Si4PN3 (C2/m) by vdW-DF2 → E$_{mix}$ (ref. SiN and SiP, both Pnnm) 262.6 meV/atom